Sr3Sn2S7 (Pbam), (010) surface | r²SCAN+rVV10 | surface energy: 0.68 J/m²
AgH2F3 (C2/c), (10-1) surface | r²SCAN | surface energy: 0.13 J/m²